Q: What does DFT-r2SCAN give for Ca3GeO(001) surface (space group No. 62) (2 Ca termination above Ca) (remark: The ionisation energy lies outside the usual range, so it may be wrong)?
A: The surface energy is 0.85 J/m².

Q: What does DFT-r2SCAN give for the (001) facet of CsVO2(SeO3) (space group No. 4) (O termination above Se and Cs)?
A: The surface energy is 0.29 J/m².

Q: What does r²SCAN+rVV10 give for C6H10Cu2N20(010) surface (space group No. 14) (H termination above NH2)?
A: The surface energy is 0.16 J/m².

Task: estimate the DFT-r2SCAN result for CsSO3F(100) surface (space group No. 14) (O termination above O and CsS).
Answer: surface energy 0.15 J/m²